Calculated properties

calcium scandium gallium sulfide (Ca2ScGaS5) (space group Cmc21) / r2SCAN meta-GGA / largest shear thickness coupling k2 1.7 % / largest clamped film e31f 0.16 C/m² / largest harvesting figure 0.18 GPa
beta-SbO2 (space group C2/c) / r2SCAN meta-GGA / highest phonon frequency 809 cm-1 / mean phonon frequency 365 cm-1 / Debye temperature of the mean phonon frequency 700 K / widest phonon gap 33 cm-1 / zero point energy 67.8 meV/atom / isochoric specific heat at 298 K 0.369 J/(g K)
calcium metaniobate (CaNb2O6) (space group Pbcn), holes / r2SCAN with spin–orbit coupling / highest power factor over relaxation time (300 K) 12 ×10¹⁰ W/(m K² s) / highest power factor over relaxation time (600 K) 21 ×10¹⁰ W/(m K² s) / highest power factor over relaxation time (900 K) 23 ×10¹⁰ W/(m K² s)
bismuth platinum scandium oxide (BiPtScO6) (space group P42nm) / r2SCAN meta-GGA / mean phonon frequency (Bi) 151 cm-1 / mean phonon frequency (Pt) 200 cm-1 / mean phonon frequency (Sc) 272 cm-1 / mean phonon frequency (O) 441 cm-1
aluminum tantalate (AlTaO4) (space group C2/m), at 600 K / r2SCAN meta-GGA / frequency below which heat is carried (50%) 66 cm-1 / frequency below which heat is carried (90%) 202 cm-1
Sb2AsSe2 (space group C2/m) / r2SCAN with spin–orbit coupling (remark: The undoped crystal's own electrons and holes change the coefficient by 10 μV/K or more up to 10¹⁹ per cm³ at 300 K, up to 10¹⁹ at 600 K and up to 10²⁰ at 900 K, and the second set's often at heavier doping and lower temperature too. Those values, of which some even have their sign reversed, hang on the gap, and on giving electrons and holes the same relaxation time. r2SCAN usually makes a gap too narrow. HSE06 gives these bands a gap of 0.29 eV) / undoped conductivity over relaxation time (third, 300 K) 0.060 ×10¹⁸ per Ω m s / undoped conductivity over relaxation time (third, 600 K) 0.51 ×10¹⁸ per Ω m s / undoped conductivity over relaxation time (third, 900 K) 1.6 ×10¹⁸ per Ω m s
barium zinc rhodium oxide (Ba2ZnRhO6) (space group Fm-3m) / HSE06 hybrid DFT / electronic permittivity 7.00 / refractive index 2.65 / birefringence 0.000 / reflectance below the gap 0.204 / electronic polarisability 20.9 Å³ per formula unit
Mg3AsN (space group P4/mbm), n-type conduction / HSE06 with spin–orbit coupling / Seebeck coefficient at 600 K (doping 1e+18 per cm³) -574 μV/K / Seebeck coefficient at 600 K (doping 1e+19 per cm³) -378 μV/K / Seebeck coefficient at 600 K (doping 1e+20 per cm³) -195 μV/K / Seebeck coefficient at 600 K (doping 1e+21 per cm³) -66 μV/K